Calculated properties

1. TaCuGe2 [P4/nmm]: PET-OMat-S (machine-learned potential) C11 169.4 GPa, C12 171.2 GPa, C13 98.87 GPa, C33 201.8 GPa, C44 72.01 GPa
2. francium platinum fluoride FrPtF6 [R-3m]: PET-MAD-S 1.6 (machine-learned potential) (remark: doubtful: it relaxed to a cell whose proportions differ from the given one's by over 8%) C11 33.54 GPa, C12 16.65 GPa, C13 14.32 GPa, C33 36.29 GPa, C44 0.37 GPa
3. Al5N3As2 [R3m]: PET-OMat-S (machine-learned potential) C11 135.2 GPa, C12 92.82 GPa, C13 35.89 GPa, C33 198.6 GPa, C44 -17.15 GPa
4. sodium strontium niobium oxide NaSr2Nb3O10 [P4/mmm]: SevenNet-l3i5 (machine-learned potential) (remark: doubtful: the cell is unstable against strain in DFT) C11 253.0 GPa, C12 27.55 GPa, C13 49.77 GPa, C33 113.7 GPa, C44 -802.7 GPa
5. SnGeP2 [I-42d]: PBEsol (remark: doubtful: the cell is unstable against strain in DFT) C11 95.13 GPa, C12 49.78 GPa, C13 34.02 GPa, C33 38.69 GPa, C44 19.62 GPa
6. Nb3Ru4Mo [P4/mmm]: PBEsol (remark: doubtful: the cell is unstable against strain in DFT) C11 172.8 GPa, C12 392.0 GPa, C13 203.8 GPa, C33 392.9 GPa, C44 82.27 GPa
7. TaNbN [P-3m1]: PET-MAD-S 1.6 (machine-learned potential) C11 361.6 GPa, C12 153.1 GPa, C13 173.4 GPa, C33 386.8 GPa, C44 19.03 GPa
8. calcium zinc oxide CaZnO2 [P-4m2]: PBEsol (remark: doubtful: the cell is unstable against strain in DFT) C11 166.6 GPa, C12 187.8 GPa, C13 76.78 GPa, C33 55.18 GPa, C44 19.56 GPa
9. cesium copper gold chloride Cs2CuAuCl6 [I4/mmm]: SOGGA11 C11 10.84 GPa, C12 8.88 GPa, C13 3.08 GPa, C33 19.52 GPa, C44 0.13 GPa
10. Ta2ZrSi3C6 [P3m1]: PBEsol (remark: doubtful: the cell is unstable against strain in DFT) C11 346.7 GPa, C12 112.7 GPa, C13 120.1 GPa, C33 366.6 GPa, C44 -480.4 GPa
11. indium gallium scandium phosphide InGa5ScP7 [R3m]: PET-MAD-S 1.6 (machine-learned potential) (remark: doubtful: the cell is unstable against strain in DFT) C11 125.7 GPa, C12 50.91 GPa, C13 39.17 GPa, C33 154.8 GPa, C44 -14.76 GPa
12. La3Pb2Ga intermetallic [P-3m1]: PET-MAD-S 1.6 (machine-learned potential) (remark: doubtful: the cell is unstable against strain in DFT) C11 54.30 GPa, C12 48.41 GPa, C13 37.49 GPa, C33 50.82 GPa, C44 -8.63 GPa
13. LaTaNbAu2 intermetallic [I-4m2]: PBEsol (remark: doubtful: the cell is unstable against strain in DFT) C11 119.2 GPa, C12 148.3 GPa, C13 112.2 GPa, C33 182.4 GPa, C44 43.13 GPa
14. Fr3LaF6 [I4/m]: PET-MAD-S 1.6+D3(BJ) (machine-learned potential) C11 35.14 GPa, C12 23.26 GPa, C13 14.29 GPa, C33 64.56 GPa, C44 -67.13 GPa
15. V6AlZn intermetallic [Pm-3]: PBEsol (remark: doubtful: the cell is unstable against strain in DFT) C11 218.2 GPa, C12 157.7 GPa, C44 -408.6 GPa
16. Ga5AlN2Sb4 [P3m1]: PET-OMAD-S (machine-learned potential) C11 -92.28 GPa, C12 221.0 GPa, C13 39.20 GPa, C33 134.5 GPa, C44 13.74 GPa